When a freestanding (111)-oriented HfO₂ thin film 6 cation layers thick, cut from the ferroelectric orthorhombic Pca2_1 phase (polar axis c, with 1 × (OH⁻ added on the positive face and H⁺ added on the negative face), doped with 1 La for Hf and 1 interstitial H per 45 Å² cell, dopants in the middle layers) is calculated with one-shot HSE06 on r²SCAN+rVV10 orbitals and geometries (remark: not checked against measurements), the doping reaction energy (reactants: H₂O and hexagonal La₂O₃, by-product: monoclinic HfO₂) is 0.664 eV per La.
We ran PBEsol on Si diffusion along the Σ13 (510)[001] symmetric tilt grain boundary in fcc Al (remark: the same calculation in r2SCAN missed its lab check; may depend on the cell's width) and found that its Si interstitial(cy) migration barrier along [001] is 0.17 eV.
We ran harmonic transition-state theory on optB88-vdW//rev-vdW-DF2 on CoCl₂* → CoCl* + Cl* on Si-precovered Co/Si-terminated CoSi(100) (13.7 Si/nm²) (1.17 nm² cell) (remark: the same calculation in rev-vdW-DF2 missed its lab check on clean surfaces' barriers; the surface itself rearranges; the layer rearranges into a higher form than its reference, and a lower one may exist; the saddle has no imaginary mode on a rigid slab) and found that its log10 of the reverse rate constant in s⁻¹ at 300 °C, per site at unit coverages is 5.3.
We ran RPBE on Sb in place of Si at the WSi₂(110) (tetragonal) / TiN(111) (N-terminated) coincidence interface (one solute atom per 0.71 nm², matched at 4:9 surface cells, rotated by 0.2°, TiN strained by 1.2% and 0.4%) (remark: the same calculation in r2SCAN missed its lab check; an idealized interface, with no sites tried inside the TiN; the fracture surfaces are metastable) and found that its Rice-Wang change in work of separation per solute atom, solute on the WSi₂ fracture surface (negative if embrittling) is -1.83 eV.
When the gas-phase ligand exchange Rh(C2H4)2(acac) + SiH3N(CH3)2 → Rh(N(CH3)2)(C2H4)2 + SiH3OC(CH3)(CHC(CH3)(O)) (acac: acetylacetonate) is calculated with r²SCAN-D4//ωB97X-D3(BJ) (remark: not checked against measurements), the molar reaction enthalpy ΔrH at T = 298 K is 151.9 kJ/mol.
We ran r²SCAN+rVV10 on the band of the O-H stretch of hydrogen-bonded OH bonded to Si (one mode per cell) at the reacting site before the step O-H* + (O)2MoCl3* → (O)3MoCl2* + HCl (earlier: MoCl5 binds at O-H and loses Cl as HCl, then the grafted group loses Cl as HCl to another O-H) on amorphous SiO₂ surface with 4.1 OH groups per nm² (1.5 nm² cell) (remark: such values missed their lab check in r2SCAN+rVV10; one small patch, and a learned potential made the glass; noisy force constants; rough for a hydrogen-bonded group) and found that its anharmonic wavenumber estimated from a Morse potential is 3413 cm^-1.
When a zinc interstitial in B1 magnesium oxide (neutral) is calculated with r²SCAN + T-matrix and Boltzmann transport (remark: this method missed its lab check), the defect concentration giving ΔκL/κL,0 = −10% at 300 K is 9e+18 per cm³ and the defect concentration giving ΔκL/κL,0 = −50% at 300 K is 1.3e+20 per cm³.
We ran HSE06 on an O vacancy with added 2 F near the interface of monoclinic HfO2(001) on amorphous SiO2 (1.5 Å into the monoclinic HfO2 from interface 1) (remark: one site in one model; this method missed its lab check) and found that its trap energy above the monoclinic HfO₂ valence band, 0/-1 transition is 5.61 eV.
When Rh₂Si (Pnma) (Co2Si-type structure, axes b < a < c, in shear on (010) along [100], other stresses relaxed) is calculated with RPBE (remark: the same calculation in r2SCAN missed its lab check), the ideal shear strength (first maximum of the true stress) is 12.0 GPa.
We ran transition-state theory with Eckart tunneling on PBE0-D3(BJ)//ωB97X-D3(BJ) on the gas-phase reaction GaH(CH₃)₂ + H₂ → GaH₂(CH₃) + CH₄ (remark: the same calculation in ωB97M-V missed its lab check on rates) and found that its log10 of the high-pressure-limit rate constant (cm³ molecule⁻¹ s⁻¹) at 100 °C is -28.0, its log10 of the high-pressure-limit rate constant (cm³ molecule⁻¹ s⁻¹) at 200 °C is -24.8, its log10 of the high-pressure-limit rate constant (cm³ molecule⁻¹ s⁻¹) at 300 °C is -22.5 and its log10 of the high-pressure-limit rate constant (cm³ molecule⁻¹ s⁻¹) at 400 °C is -21.0.
We ran LAK on r²SCAN geometries on an O atom (bonded to 2 In, 1 Ga and 1 Zn; 2.92 Å from the defect) at an O vacancy (charge 0; the missing O was bonded to 2 In and 2 Zn; nearest metals In at 1.5 Å, Zn at 1.8 Å, Zn at 2.2 Å, Ga at 3.0 Å and In at 3.1 Å) in amorphous mixed oxide of indium, gallium and zinc in the atomic proportions 1:1:4 (remark: such values missed their lab check; a learned potential made the glass) and found that its ¹⁷O quadrupole coupling constant (C_Q) is -1.67 MHz.
When cerium substituting for lithium in LiNbO3-type lithium tantalate is calculated with HSE06 (remark: a less sure level; less sure for a partly filled d or f shell; the host's gap is unsure; not checked against measurements), the transition level ε(+3/+2) measured from the VBM is 2.87 eV and the transition level ε(+3/+2) measured down from the CBM is 2.55 eV.